Calculated properties

As4S3O in P1, +1.5% biaxial strain in the (001) plane
functional: r2SCAN+D3(BJ)
E_strained − E_unstrained: 2.517 meV per atom
half-trace of the in-plane stress tensor (compression negative): 1.195 GPa

ZnSiN2 in R3m, -0.5% biaxial strain in the (10-10) plane
functional: rev-vdW-DF2
E_strained − E_unstrained: 0.601 meV per atom
half-trace of the in-plane stress tensor (compression negative): -1.761 GPa

AlSb (aluminum antimonide) in F4̄3m, biaxially strained by -0.75% in the (110) plane
functional: DFT (r2SCAN)
E_strained − E_unstrained: 1.220 meV per atom
half-trace of the in-plane stress tensor (compression negative): -0.889 GPa

beta-tellurium trioxide, (0001) plane strained biaxially by +2.4%, remaining dimensions unchanged
functional: LAK
E_strained − E_unstrained: 7.074 meV per atom
half-trace of the in-plane stress tensor (compression negative): 4.704 GPa

Ge2 Si1 in P3̄m1, biaxially strained by -0.75% in the (0001) plane
functional: MS2
E_strained − E_unstrained: 1.685 meV per atom
half-trace of the in-plane stress tensor (compression negative): -1.566 GPa

CO₂ (carbon dioxide) in C2, (001) plane strained biaxially by -3%, remaining dimensions unchanged
functional: DFT (r2SCAN)
E_strained − E_unstrained: 19.11 meV per atom
half-trace of the in-plane stress tensor (compression negative): -11.82 GPa

CdS (cadmium sulphide) in P4₂/mnm, under uniaxial strain of -1.2% in the [110] direction
functional: Stillinger-Weber (force field)
E_strained − E_unstrained: 1.386 meV per atom
longitudinal stress in uniaxial tension (+) or compression (−): -1.370 GPa

La3LuO6 in P3m1, +3.6% uniaxial strain along [0001]
functional: DFT (r2SCAN)
E_strained − E_unstrained: 6.275 meV per atom
longitudinal stress in uniaxial tension (+) or compression (−): 3.654 GPa

Cd2Zn4S3Se3 in P3m1, -0.5% biaxial strain in the (10-10) plane
functional: Stillinger-Weber (force field)
E_strained − E_unstrained: 0.481 meV per atom
half-trace of the in-plane stress tensor (compression negative): -0.668 GPa

zircon-type lutetium orthovanadate, (001) plane strained biaxially by +2.4%, remaining dimensions unchanged
functional: SevenNet-0+D3(BJ) (machine-learned potential)
E_strained − E_unstrained: 13.52 meV per atom
half-trace of the in-plane stress tensor (compression negative): 6.573 GPa

zincite (zinc oxide), under uniaxial strain of -1% in the [11̄00] direction
functional: rigid-ion Morse (force field)
E_strained − E_unstrained: 0.380 meV per atom
longitudinal stress in uniaxial tension (+) or compression (−): -1.031 GPa

scheelite scandium vanadate, biaxially strained by -1% in the (110) plane
functional: DFT (r2SCAN)
E_strained − E_unstrained: 1.078 meV per atom
half-trace of the in-plane stress tensor (compression negative): -1.621 GPa

cinnabar (mercury sulfide) in P3₂21, biaxially strained by -1.6% in the (112̄0) plane
functional: r2SCAN+D3(BJ)
E_strained − E_unstrained: 2.081 meV per atom
half-trace of the in-plane stress tensor (compression negative): -0.888 GPa

InAl2N3 in I-4m2, +3% uniaxial strain along [110]
functional: r2SCAN+D4
E_strained − E_unstrained: 5.548 meV per atom
longitudinal stress in uniaxial tension (+) or compression (−): 5.322 GPa

cobalt bismuth sulfide (CoBiS) in Pmn2₁, biaxially strained by +0.75% in the (010) plane
functional: SevenNet-l3i5 (machine-learned potential)
E_strained − E_unstrained: 0.750 meV per atom
half-trace of the in-plane stress tensor (compression negative): 0.865 GPa

Al1 As2 Ga3 Sb2 in R3m, under uniaxial strain of -1% in the [11̄00] direction
functional: DFT-PBEsol
E_strained − E_unstrained: 0.537 meV per atom
longitudinal stress in uniaxial tension (+) or compression (−): -0.722 GPa

As1 B2 P1 in P4̄m2, [100], [001] shear strain component = +1.5%
functional: DFT-PBEsol
E_strained − E_unstrained: 1.465 meV per atom
tangential stress: 2.485 GPa

CdHg2ZnTe4 in P-4m2, -2% biaxial strain in the (110) plane
functional: GAM
E_strained − E_unstrained: 3.774 meV per atom
half-trace of the in-plane stress tensor (compression negative): -0.760 GPa

intermetallic NbVFe in Imma, (010) plane strained biaxially by +2.4%, remaining dimensions unchanged
functional: PET-OMat-S (machine-learned potential)
E_strained − E_unstrained: 17.64 meV per atom
half-trace of the in-plane stress tensor (compression negative): 7.959 GPa

Al6 As1 P5 in C222, under uniaxial strain of +1.6% in the [010] direction
functional: DFT (r2SCAN)
E_strained − E_unstrained: 1.554 meV per atom
longitudinal stress in uniaxial tension (+) or compression (−): 1.522 GPa

barium tantalum oxide (Ba₂Ta₂O₇) in Imma, [001], [010] shear strain component = +1.2%
functional: vdW-DF2
E_strained − E_unstrained: 0.624 meV per atom
tangential stress: 1.055 GPa

Be3 S2 Se2 Zn1 in R3m, biaxially strained by -4.5% in the (0001) plane
functional: TM
E_strained − E_unstrained: 41.22 meV per atom
half-trace of the in-plane stress tensor (compression negative): -9.348 GPa

In2AlGaS4 in Cm, -0.5% biaxial strain in the (010) plane
functional: DFT (r2SCAN)
E_strained − E_unstrained: 0.300 meV per atom
half-trace of the in-plane stress tensor (compression negative): -0.405 GPa

pseudocubic Si₃P₄ in P4̄3m, biaxially strained by -1.5% in the (110) plane
functional: vdW-DF
E_strained − E_unstrained: 4.773 meV per atom
half-trace of the in-plane stress tensor (compression negative): -2.560 GPa